rev-vdW-DF2 gives HfTaSe in P4/nmm, tetragonal a magnetic moment per atom of 0.00 Bohr magnetons per atom. DFT (PBEsol) gives Sc2RuIn in P4/mmm a magnetic moment per atom of 0.00 Bohr magnetons per atom. r²SCAN+rVV10 predicts that Ba2PbBi2 in Immm, orthorhombic has a magnetic moment per atom of 0.00 Bohr magnetons per atom. DFT (r2SCAN) gives Sm2(SeO3)3 in P-1, triclinic (remark: 4f moments left out) a magnetic moment per atom of 0.00 Bohr magnetons per atom. r²SCAN+U+rVV10 predicts that CrCl2F in Immm has a magnetic moment per atom of 0.00 Bohr magnetons per atom. r²SCAN+D4 predicts that HfGe2F8 in C2/m, monoclinic has a magnetic moment per atom of 0.00 Bohr magnetons per atom. HSEsol predicts that Sr2Zn3O5 in Immm, orthorhombic has a magnetic moment per atom of 0.00 Bohr magnetons per atom. DFT (r2SCAN) predicts that Ti2BeB3 in Pmm2, orthorhombic has a magnetic moment per atom of 0.00 Bohr magnetons per atom. DFT (r2SCAN) gives Gd2ZrO5 in C2/c, monoclinic a magnetic moment per atom of 0.00 Bohr magnetons per atom. DFT (r2SCAN) gives Rh3ZnAl2 in P4/mmm, tetragonal a magnetic moment per atom of 0.00 Bohr magnetons per atom. r²SCAN+rVV10 gives NiVTe2 in P-3m1, trigonal (remark: the magnetic order is undecided) a magnetic moment per atom of 0.00 Bohr magnetons per atom. r²SCAN+D4 gives GeSe in Cmcm a magnetic moment per atom of 0.00 Bohr magnetons per atom. r²SCAN+rVV10 gives Hg2SeS in R3m, rhombohedral a magnetic moment per atom of 0.00 Bohr magnetons per atom. DFT (r2SCAN) predicts that La27MnIr17 in P1, triclinic (remark: the magnetic order is undecided) has a magnetic moment per atom of 0.04 Bohr magnetons per atom. HSE06+D3 gives CdZnTe2 in I-42d, tetragonal a magnetic moment per atom of 0.00 Bohr magnetons per atom. r²SCAN+rVV10 gives YAlSe3 in Pm, monoclinic a magnetic moment per atom of 0.00 Bohr magnetons per atom. r²SCANh gives Ca7HgNb16O32 in Cm, monoclinic a magnetic moment per atom of 0.00 Bohr magnetons per atom. DFT (r2SCAN) predicts that TaMn2 in P6_3/mmc, hexagonal has a magnetic moment per atom of 0.00 Bohr magnetons per atom. DFT (r2SCAN) predicts that Ba2FeGe2O7 in P-421m has a magnetic moment per atom of 0.00 Bohr magnetons per atom. DFT (r2SCAN) predicts that Zn16O15Se in Cm, monoclinic has a magnetic moment per atom of 0.00 Bohr magnetons per atom. hybrid DFT (HSE06) gives SnVO4 in I41md a magnetic moment per atom of 0.00 Bohr magnetons per atom. DFT (r2SCAN) gives CuZn2AlS4 in I-4, tetragonal a magnetic moment per atom of 0.00 Bohr magnetons per atom. DFT (r2SCAN) predicts that Sr4Au3Zn in Pmm2, orthorhombic has a magnetic moment per atom of 0.00 Bohr magnetons per atom. r²SCAN+rVV10 gives PdAuIn2 in Fm-3m, cubic a magnetic moment per atom of 0.00 Bohr magnetons per atom.